Computed values

gas-phase reaction PH2 → PH + H by PBE0-D3(BJ) => P-H bond distance to the departing ligand in the reactant complex 1.423 angstrom, total WMBO to the leaving ligand 1.00, relaxed force constant of the dissociating bond 329 N/m, Σq_Bader over the atoms of the leaving ligand, reactant state -0.51 e, D_e to unrelaxed fragments 331 kJ/mol